Calculated properties

Compound & Case & Functional & Remark & Result \\
\hline
amorphous Ga-Zn oxide (Ga:Zn = 1:5) & Zn atom (bonded to 4 O; 2.57 Å from the defect) at interstitial H (charge +1; as a hydroxyl; nearest metals Zn at 2.3 Å, Zn at 2.5 Å, Zn at 2.5 Å, Zn at 2.6 Å and Zn at 2.7 Å) & LAK on r2SCAN geometries & such values missed their lab check; a learned potential made the glass & nuclear quadrupole coupling constant C_Q of ⁶⁷Zn -19.9 MHz \\
amorphous InGaZnO_x (In/Ga/Zn molar ratio 2/1/2) & Zn atom (bonded to 4 O at 1.91 to 2.01 Å), quenched sample no. 7, free of defects & r²SCAN & such values missed their lab check; a learned potential made the glass & nuclear quadrupole coupling constant C_Q of ⁶⁷Zn 12.0 MHz; EFG asymmetry parameter η 0.87 \\
amorphous InGaZnO_x (In/Ga/Zn molar ratio 2/1/3) & Zn atom (bonded to 4 O; 3.98 Å from the defect) at an O vacancy holding two H (charge +2; as one H on metal and a hydroxyl; the missing O was bonded to 3 In and 1 Zn; nearest metals In at 2.1 Å, In at 2.1 Å, Zn at 2.5 Å, In at 2.6 Å and Zn at 3.2 Å) & HSE06 on r2SCAN geometries & such values missed their lab check; a learned potential made the glass; the sign means little, as η is near 1 & nuclear quadrupole coupling constant C_Q of ⁶⁷Zn 12.7 MHz \\
amorphous InGaZnO_x (In/Ga/Zn molar ratio 2/1/1) & Zn atom (bonded to 4 O; 2.92 Å from the defect) at an O vacancy (charge +2; the missing O was bonded to 1 In, 2 Ga and 1 Zn; nearest metals In at 1.9 Å, Ga at 2.2 Å, Zn at 2.2 Å, Ga at 2.3 Å and Zn at 2.9 Å) & LAK on r2SCAN geometries & such values missed their lab check; a learned potential made the glass & nuclear quadrupole coupling constant C_Q of ⁶⁷Zn 23.3 MHz \\